DFT results

[DFT (r2SCAN)] Fe5Pd7 [C2/m]: logarithmic volume derivative of the magnetic moment = 0.34, bulk modulus of elasticity = 174 GPa